Task: estimate the DFT-r2SCAN result for monoclinic P21/c HfO2 with 3.12% cation-site Sr doping and 1.56% of O sites vacant for charge compensation (epitaxially strained to the (111) plane of the polar phase at +3% biaxial strain, in its own lowest-energy orientation, single Hf31SrO63 SQS) (remark: not checked against measurements).
Answer: film energy relative to the polar orthorhombic phase (Pca2_1) film -47.4 meV per formula unit

Task: estimate the DFT-r2SCAN result for Sr-doped polar orthorhombic ZrO2 (Pca2₁) with Sr on 3.12% of cation sites and charge-compensating vacancies on 1.56% of O sites (epitaxially strained to the (111) plane of the polar phase at -2% biaxial strain, in its own lowest-energy orientation, single Zr31SrO63 SQS) (remark: not checked against measurements).
Answer: film energy relative to the polar orthorhombic phase (Pca2_1) film 0.0 meV per formula unit

Q: What does HSE06 on r2SCAN+rVV10 geometries give for antipolar o-HfO2 (Pbca) with 3.12% Mg cation substitution compensated by 1.56% vacancies on the O sublattice (epitaxially strained to the (001) plane of the polar phase at 0% biaxial strain, in its own lowest-energy orientation, single Hf31MgO63 SQS) (remark: not checked against measurements)?
A: The film energy relative to the polar orthorhombic phase (Pca2_1) film is -11.2 meV per formula unit.

Task: estimate the DFT-r2SCAN result for HfO2 in the tetragonal P42/nmc phase with 6.25% titanium substitution on the cation sublattice (epitaxially strained to the (111) plane of the polar phase at 0% biaxial strain, in its own lowest-energy orientation, single Hf30Ti2O64 SQS) (remark: the same calculation in r2SCAN+rVV10 missed its lab check).
Answer: film energy relative to the polar orthorhombic phase (Pca2_1) film 53.4 meV per formula unit

Q: What does HSE06 on r2SCAN+rVV10 geometries give for Y-doped polar orthorhombic Hf0.5Zr0.5O2 (Pca2₁) with Y on 6.25% of cation sites and charge-compensating vacancies on 1.56% of O sites (epitaxially strained to the (111) plane of the polar phase at 0% biaxial strain, in its own lowest-energy orientation, single Hf15Zr15Y2O63 SQS) (remark: not checked against measurements)?
A: The film energy relative to the polar orthorhombic phase (Pca2_1) film is 0.0 meV per formula unit.

Q: What does DFT-PBEsol give for HfO2, polar orthorhombic phase (Pca21) (polar-phase (111) in-plane lattice, ε_∥ = -2%, this phase in its lowest-energy epitaxial orientation) (remark: not checked against measurements)?
A: The film energy relative to the polar orthorhombic phase (Pca2_1) film is 0.0 meV per formula unit.

Q: What does r2SCAN+rVV10 give for antipolar o-Hf0.5Zr0.5O2 (Pbca) with 6.25% Al cation substitution compensated by 1.56% vacancies on the O sublattice (epitaxially strained to the (001) plane of the polar phase at 0% biaxial strain, in its own lowest-energy orientation, single Hf15Zr15Al2O63 SQS) (remark: not checked against measurements)?
A: The film energy relative to the polar orthorhombic phase (Pca2_1) film is 1.0 meV per formula unit.

Q: What does HSE06 on r2SCAN+rVV10 geometries give for Hf0.5Zr0.5O2 in the tetragonal P42/nmc structure with La replacing 6.25% of the cations, charge-balanced by vacancies on 1.56% of the O sites (epitaxially strained to the (111) plane of the polar phase at +1% biaxial strain, in its own lowest-energy orientation, single Hf15Zr15La2O63 SQS) (remark: the same calculation in r2SCAN+rVV10 missed its lab check; the tetragonal cell is distorted, and is tetragonal only on average)?
A: The film energy relative to the polar orthorhombic phase (Pca2_1) film is 10.9 meV per formula unit.

Q: What does DFT-PBEsol give for HfO2 in the tetragonal P42/nmc phase with 6.25% silicon substitution on the cation sublattice (epitaxially strained to the (001) plane of the polar phase at -3% biaxial strain, in its own lowest-energy orientation, single Hf30Si2O64 SQS) (remark: the same calculation in r2SCAN+rVV10 missed its lab check; the tetragonal cell is distorted, and is tetragonal only on average)?
A: The film energy relative to the polar orthorhombic phase (Pca2_1) film is -39.6 meV per formula unit.

Q: What does HSE06 on r2SCAN+rVV10 geometries give for monoclinic P21/c ZrO2 with 3.12% cation-site Mg doping and 1.56% of O sites vacant for charge compensation (epitaxially strained to the (001) plane of the polar phase at -1% biaxial strain, in its own lowest-energy orientation, single Zr31MgO63 SQS) (remark: not checked against measurements)?
A: The film energy relative to the polar orthorhombic phase (Pca2_1) film is -48.8 meV per formula unit.

Task: estimate the DFT-PBEsol result for antipolar orthorhombic (Pbca) Hf0.5Zr0.5O2 with Ga on 6.25% of the cation sites and compensating vacancies on 1.56% of the O sites (clamped to the polar phase's (001) plane at -2% biaxial strain, in its own lowest orientation, one quasi-random Hf15Zr15Ga2O63 cell) (remark: not checked against measurements).
Answer: film energy relative to the polar orthorhombic phase (Pca2_1) film -28.9 meV per formula unit

Q: What does DFT-r2SCAN give for antipolar o-Hf0.5Zr0.5O2 (Pbca) with 3.12% Mg cation substitution compensated by 1.56% vacancies on the O sublattice (epitaxially strained to the (111) plane of the polar phase at -3% biaxial strain, in its own lowest-energy orientation, single Zr16Hf15MgO63 SQS) (remark: not checked against measurements)?
A: The film energy relative to the polar orthorhombic phase (Pca2_1) film is -20.2 meV per formula unit.

Q: What does DFT-r2SCAN give for tetragonal (P42/nmc) HfO2 with Ce on 6.25% of the cation sites (clamped to the polar phase's (111) plane at 0% biaxial strain, in its own lowest orientation, one quasi-random Hf30Ce2O64 cell) (remark: the same calculation in r2SCAN+rVV10 missed its lab check)?
A: The film energy relative to the polar orthorhombic phase (Pca2_1) film is 70.0 meV per formula unit.

Q: What does DFT (LDA) give for antipolar orthorhombic (Pbca) Hf0.5Zr0.5O2 with Gd on 6.25% of the cation sites and compensating vacancies on 1.56% of the O sites (clamped to the polar phase's (001) plane at +3% biaxial strain, in its own lowest orientation, one quasi-random Hf15Zr15Gd2O63 cell) (remark: not checked against measurements)?
A: The film energy relative to the polar orthorhombic phase (Pca2_1) film is -30.5 meV per formula unit.

Q: What does DFT-r2SCAN give for polar orthorhombic (Pca21) Hf0.5Zr0.5O2 with Ca on 3.12% of the cation sites and compensating vacancies on 1.56% of the O sites (clamped to the polar phase's (111) plane at +2% biaxial strain, in its own lowest orientation, one quasi-random Zr16Hf15CaO63 cell) (remark: not checked against measurements)?
A: The film energy relative to the polar orthorhombic phase (Pca2_1) film is 0.0 meV per formula unit.

Q: What does HSE06 on r2SCAN+rVV10 geometries give for non-polar orthorhombic (Pbcn) Hf0.5Zr0.5O2 with Ce on 6.25% of the cation sites (clamped to the polar phase's (001) plane at -2% biaxial strain, in its own lowest orientation, one quasi-random Hf15Zr15Ce2O64 cell) (remark: not checked against measurements)?
A: The film energy relative to the polar orthorhombic phase (Pca2_1) film is -14.0 meV per formula unit.

Q: What does HSE06 on r2SCAN+rVV10 geometries give for Ba-doped polar orthorhombic HfO2 (Pca2₁) with Ba on 3.12% of cation sites and charge-compensating vacancies on 1.56% of O sites (epitaxially strained to the (111) plane of the polar phase at +1% biaxial strain, in its own lowest-energy orientation, single Hf31BaO63 SQS) (remark: not checked against measurements)?
A: The film energy relative to the polar orthorhombic phase (Pca2_1) film is 0.0 meV per formula unit.

Q: What does DFT-r2SCAN give for Al-doped polar orthorhombic ZrO2 (Pca2₁) with Al on 6.25% of cation sites and charge-compensating vacancies on 1.56% of O sites (epitaxially strained to the (111) plane of the polar phase at 0% biaxial strain, in its own lowest-energy orientation, single Zr30Al2O63 SQS) (remark: not checked against measurements)?
A: The film energy relative to the polar orthorhombic phase (Pca2_1) film is 0.0 meV per formula unit.

Q: What does HSE06 on r2SCAN+rVV10 geometries give for antipolar ZrO2, orthorhombic, SG 61 (Pbca) (polar-phase (001) in-plane lattice, ε_∥ = -2%, this phase in its lowest-energy epitaxial orientation) (remark: not checked against measurements)?
A: The film energy relative to the polar orthorhombic phase (Pca2_1) film is -32.7 meV per formula unit.

Q: What does DFT-PBEsol give for monoclinic P21/c HfO2 with 6.25% cation-site Al doping and 1.56% of O sites vacant for charge compensation (epitaxially strained to the (111) plane of the polar phase at -2% biaxial strain, in its own lowest-energy orientation, single Hf30Al2O63 SQS) (remark: not checked against measurements; the polar phase is strongly distorted; the monoclinic phase is strongly distorted)?
A: The film energy relative to the polar orthorhombic phase (Pca2_1) film is -4.5 meV per formula unit.

Q: What does r2SCAN+rVV10 give for HfO2 in the tetragonal P42/nmc structure with Sc replacing 6.25% of the cations, charge-balanced by vacancies on 1.56% of the O sites (epitaxially strained to the (001) plane of the polar phase at -3% biaxial strain, in its own lowest-energy orientation, single Hf30Sc2O63 SQS) (remark: this method missed its lab check)?
A: The film energy relative to the polar orthorhombic phase (Pca2_1) film is 24.2 meV per formula unit.

Q: What does DFT-PBEsol give for tetragonal (P42/nmc) Hf0.5Zr0.5O2 with Ge on 6.25% of the cation sites (clamped to the polar phase's (111) plane at +1% biaxial strain, in its own lowest orientation, one quasi-random Hf15Zr15Ge2O64 cell) (remark: the same calculation in r2SCAN+rVV10 missed its lab check; the tetragonal cell is distorted, and is tetragonal only on average)?
A: The film energy relative to the polar orthorhombic phase (Pca2_1) film is 4.4 meV per formula unit.

Q: What does DFT-PBEsol give for Pbcn Hf0.5Zr0.5O2 (epitaxially strained to the (001) plane of the polar phase at -1% biaxial strain, in its own lowest-energy orientation, single Hf16Zr16O64 SQS) (remark: not checked against measurements)?
A: The film energy relative to the polar orthorhombic phase (Pca2_1) film is 76.9 meV per formula unit.

Task: estimate the HSE06 on r2SCAN+rVV10 geometries result for ZrO2 with the monoclinic P21/c structure and 6.25% cationic substitution by Si (epitaxially strained to the (111) plane of the polar phase at 0% biaxial strain, in its own lowest-energy orientation, single Zr30Si2O64 SQS) (remark: not checked against measurements; the monoclinic phase is strongly distorted).
Answer: film energy relative to the polar orthorhombic phase (Pca2_1) film 5.4 meV per formula unit

Q: What does r2SCAN+rVV10 give for antipolar o-Hf0.5Zr0.5O2 (Pbca) with 6.25% Sc cation substitution compensated by 1.56% vacancies on the O sublattice (epitaxially strained to the (001) plane of the polar phase at -3% biaxial strain, in its own lowest-energy orientation, single Hf15Zr15Sc2O63 SQS) (remark: not checked against measurements)?
A: The film energy relative to the polar orthorhombic phase (Pca2_1) film is -88.2 meV per formula unit.

Task: estimate the DFT (LDA) result for Ca-doped polar orthorhombic ZrO2 (Pca2₁) with Ca on 3.12% of cation sites and charge-compensating vacancies on 1.56% of O sites (epitaxially strained to the (001) plane of the polar phase at -1% biaxial strain, in its own lowest-energy orientation, single Zr31CaO63 SQS) (remark: not checked against measurements).
Answer: film energy relative to the polar orthorhombic phase (Pca2_1) film 0.0 meV per formula unit

Q: What does HSE06 on r2SCAN+rVV10 geometries give for ZrO2 in the tetragonal P42/nmc phase with 6.25% titanium substitution on the cation sublattice (epitaxially strained to the (111) plane of the polar phase at +1% biaxial strain, in its own lowest-energy orientation, single Zr30Ti2O64 SQS) (remark: the same calculation in r2SCAN+rVV10 missed its lab check)?
A: The film energy relative to the polar orthorhombic phase (Pca2_1) film is 16.1 meV per formula unit.

Task: estimate the HSE06 on r2SCAN+rVV10 geometries result for ZrO2 in the tetragonal P42/nmc structure with Gd replacing 6.25% of the cations, charge-balanced by vacancies on 1.56% of the O sites (epitaxially strained to the (001) plane of the polar phase at +1% biaxial strain, in its own lowest-energy orientation, single Zr30Gd2O63 SQS) (remark: the same calculation in r2SCAN+rVV10 missed its lab check).
Answer: film energy relative to the polar orthorhombic phase (Pca2_1) film 20.6 meV per formula unit

Task: estimate the DFT-PBEsol result for tetragonal (P42/nmc) Hf0.5Zr0.5O2 with Ti on 6.25% of the cation sites (clamped to the polar phase's (001) plane at -1% biaxial strain, in its own lowest orientation, one quasi-random Hf15Zr15Ti2O64 cell) (remark: the same calculation in r2SCAN+rVV10 missed its lab check; the tetragonal cell has distorted in this method).
Answer: film energy relative to the polar orthorhombic phase (Pca2_1) film 39.3 meV per formula unit

Q: What does r2SCAN+rVV10 give for undoped tetragonal HfO2 (P42/nmc) with charge-uncompensated vacancies on 3.12% of O sites (lattice-matched to the (001) plane of the polar phase at 0% biaxial strain, in its own lowest-energy orientation, Hf32O62 supercell) (remark: this method missed its lab check)?
A: The film energy relative to the polar orthorhombic phase (Pca2_1) film is 78.4 meV per formula unit.

Task: estimate the HSE06 on r2SCAN+rVV10 geometries result for tetragonal (P42/nmc) ZrO2 with Sc on 6.25% of the cation sites and compensating vacancies on 1.56% of the O sites (clamped to the polar phase's (111) plane at +3% biaxial strain, in its own lowest orientation, one quasi-random Zr30Sc2O63 cell) (remark: the same calculation in r2SCAN+rVV10 missed its lab check; the polar phase is strongly distorted; the tetragonal cell is distorted, and is tetragonal only on average).
Answer: film energy relative to the polar orthorhombic phase (Pca2_1) film -10.8 meV per formula unit

Q: What does DFT-r2SCAN give for antipolar o-ZrO2 (Pbca) with 3.12% Ba cation substitution compensated by 1.56% vacancies on the O sublattice (epitaxially strained to the (001) plane of the polar phase at -1% biaxial strain, in its own lowest-energy orientation, single Zr31BaO63 SQS) (remark: not checked against measurements)?
A: The film energy relative to the polar orthorhombic phase (Pca2_1) film is -16.5 meV per formula unit.